With optB86b-vdW, we obtain for 2L α-In2Se3 (tetrahedral sides outward, AbBcA/BaCcB → AbBcA/CbAaC sliding) (sites lettered from the bottom, anions in capitals) (remark: the same calculation in r2SCAN+rVV10 missed its lab check; a layer's own planes slip at some shifts, so it may keep its form only by symmetry; sensitive to the choice of valence shells) a domain wall width w_shear (FK model) of 3.19 nm.